First-principles data

WOF4(ads) on W(110)
functional: optB88-vdW//rev-vdW-DF2
remark: the same calculation in rev-vdW-DF2 missed its lab check on binding energies
harmonic free energy of adsorption at 10 Pa and 200 °C: -1.55 eV
harmonic free energy of adsorption at 10 Pa and 300 °C: -1.28 eV
harmonic free energy of adsorption at 10 Pa and 400 °C: -1.01 eV

H interstitial near the Al2O3/GaN(0001) interface, 2.5 Å into the GaN from interface 1, the Ga face, (0001), of GaN against Al2O3, bonded to 1 N at charge +1, bonded to 2 Ga at charge -1
functional: DFT-HSE06
remark: one site in one model; a metastable level; this method missed its lab check
optical (vertical) defect level for charge 0 → -1, referenced to the valence band edge of GaN: 2.76 eV
reorganization energy in the final charge state, q = 0 → -1: 1.00 eV
optical (vertical) defect level for charge -1 → 0, referenced to the valence band edge of GaN: 0.90 eV
reorganization energy in the final charge state, q = -1 → 0: 0.86 eV
offset ΔQ of the potential energy minima in the configuration coordinate diagram, 0/-1: 2.2 amu^½ Å

V_O near the SiO2/4H-SiC interface, polar (0001) and (000-1) faces, 3.1 Å into the amorphous SiO2 from interface 1, the Si face, (0001), of 4H-SiC against SiO2, total charge 0, reaction: Si-Si + H2O → Si-OH + H-Si
functional: DFT-r2SCAN
remark: one path at one site in one model; not checked against measurements
initial-state energy on the reaction path, measured from the bare neutral site and isolated H2O: -0.17 eV
relative energy of the final state (zero: separated neutral site and H2O gas molecule): -1.06 eV

C2H4(ads) on hex. MoSi2(10-11) (Si-term.)
functional: detailed balance with unit sticking on RPBE//rev-vdW-DF2
remark: the same calculation in rev-vdW-DF2 missed its lab check on binding energies
log10 of the thermal desorption rate constant k_des in s⁻¹ at 200 °C: 8.2
log10 of the thermal desorption rate constant k_des in s⁻¹ at 300 °C: 9.8
log10 of the thermal desorption rate constant k_des in s⁻¹ at 400 °C: 10.8

non-crystalline In-Ga oxide of metal composition In:Ga = 1:1, In atom (bonded to 7 O; to 6 O without the defect; 2.53 Å from the defect) at interstitial H (charge -1; as a hydroxyl; nearest metals Ga at 2.5 Å, Ga at 2.5 Å, Ga at 2.5 Å, In at 2.5 Å and Ga at 3.1 Å)
functional: DFT-r2SCAN
remark: not checked against measurements; a learned potential made the glass; metals trap two of the electrons, and in HSE06 such forms are almost never as stable as charge +1; includes a lasting rearrangement of the glass; without the cell's charged background, about 0.2 eV higher per unit of positive charge; with the core hole its sign may differ
In 1s BE shift (initial state only) vs. mean In BE of the defect-free film: 0.59 eV
In 1s binding energy shift in the initial-state approximation, relative to the same atom without the defect: 0.27 eV

amorphous InGaZnO4 with a surface OH density of 6.9 nm⁻², Si atom (in Cl5Si2; bonded to 2 Cl and Si, and to O of the surface) of reacted Si2Cl6 (split into Cl5Si2 (on O) and Cl (on Ga)), coverage 0.86 per nm²
functional: r2SCAN on r2SCAN+rVV10 geometries
remark: one small patch, and a learned potential made the glass; the surface is metastable, as it has a lower form; other products may be lower
Bader charge on Si in the ground state: 2.35 e
Bader charge on Si in the core-hole state, including the charge of the hole: 1.67 e
ΔN_Bader of the adsorbate (core-hole state minus ground state, overestimates charge transfer): 0.30

gas-phase dissociation InH2(NHtBu)⁻ → InH2 + NHtBu⁻
functional: ωB97M-V//ωB97X-D3(BJ)
remark: not checked against measurements
dissociation energy at 0 K: 2.68 eV

surface reaction CCHCHCHCC_ads → CCHCHCHC_ads + C_ads over Ir(111)
functional: RPBE//rev-vdW-DF2
E_a from the adsorbed reactant: 1.04 eV

NH3 on the unhydroxylated, clean rutile GeO2(110) slab, coverage 0.93 per nm², intact
functional: r2SCAN+rVV10
net QTAIM charge of the adsorbate: 0.20 e
VL shift upon adsorption: -1.00 eV

NiSi2 (space group Fm-3m, No. 225), freestanding 0.31 nm thick membrane with (111) surface orientation, made, 3 atomic layers, both faces Si-terminated and cut 0.78 Å above the next Ni layer, 300 K, current along [1-21]
functional: DFT-r2SCAN
remark: not checked against measurements
conductance per unit width in the ballistic limit: 4.10 G₀/nm
ballistic electrical conductance divided by cross-section area: 1.02 ×10¹⁵ S/m²
per-area ballistic conductance ratio (G/A)/(G/A)_bulk: 1.79
conductivity relative to bulk at the same constant relaxation time: 1.80

amorphous indium gallium zinc oxide with an atomic ratio of In:Ga:Zn = 1:1:2, O atom (bonded to 2 In and 1 Zn; 3.87 Å from the defect) at interstitial H (charge +1; as a hydroxyl; nearest metals Ga at 2.5 Å, Zn at 2.6 Å, Zn at 2.6 Å, Ga at 2.7 Å and In at 2.7 Å)
functional: DFT-r2SCAN
remark: such values missed their lab check; a learned potential made the glass
nuclear quadrupole coupling constant C_Q of ¹⁷O: 5.41 MHz
asymmetry parameter of the nuclear quadrupole interaction: 0.61

non-crystalline In-Zn oxide of metal composition In:Zn = 1:1, O atom (bonded to 3 In and 1 Zn; 3.48 Å from the defect) at interstitial H (charge -1; as a hydroxyl; nearest metals Zn at 2.5 Å, In at 2.6 Å, In at 2.7 Å, Zn at 2.8 Å and In at 2.8 Å)
functional: HSE06 on r2SCAN geometries
remark: such values missed their lab check; a learned potential made the glass; it may ionize in a larger cell; metals trap two of the electrons, and in HSE06 such forms are almost never as stable as charge +1; includes a lasting rearrangement of the glass
nuclear quadrupole coupling constant C_Q of ¹⁷O: 2.80 MHz

Cl at the Σ3 (111)[1-10] symmetric tilt grain boundary in fcc Rh, one solute atom per 0.75 nm²
functional: RPBE
remark: only its sign in r2SCAN was checked against measurements
Rice-Wang change in work of separation per solute atom, solute at its most stable site on either fracture surface (negative if embrittling): -4.64 eV

MFM capacitor of tetragonal (P4mm) PbTiO3 (001) with its Rh-terminated RhAl(001) top and bottom electrodes shorted, 17 cation planes thick, ending in TiO2, CsCl-type RhAl strained to fit the film, abrupt single-domain model, planes counted from the interface that the polarization points away from
functional: r2SCAN+rVV10
remark: not checked against measurements; the electrode is strained by up to 7.8%
layer-averaged cation Bader charge (cation layer 13): 2.30 e
layer-averaged cation Bader charge (cation layer 14): 1.43 e
layer-averaged cation Bader charge (cation layer 15): 2.29 e
layer-averaged cation Bader charge (cation layer 16): 1.43 e
layer-averaged cation Bader charge (cation layer 17): 2.04 e

hydroxylated α-cristobalite SiO2(101) with 4.9 single silanols per nm², reaction O-AlMe2* + H2O + H2O → O-AlMe(OH)* + CH4 + H2O (co-reactant's ligand exchange; following O-H* + AlMe3 → O-AlMe2* + CH4; the grafted Al is bonded to one O and one OH of the surface), 1.63 nm² cell
functional: HSE06-D3(BJ)//r2SCAN+rVV10
remark: not checked against measurements; other bonds change too
E_ads of both co-adsorbed molecules before reaction (negative if bound): -1.38 eV

CNC(CH2)NC adsorbed on Ru(0001) precovered with 9.8 O per nm², 1.02 nm² cell
functional: rev-vdW-DF2
remark: this method missed its lab check on clean surfaces
formation energy (gas-phase references: CH4, NH3, H2): 6.91 eV
change in adsorption energy relative to the clean surface (positive = weaker binding): 1.67 eV